At the r²SCAN level, strontiofluorite (strontium fluoride) shows a formation energy of -4.3 eV per atom. Measurements on it find a formation enthalpy of -289 kcal/mol, or -4.177 eV/atom (298 K).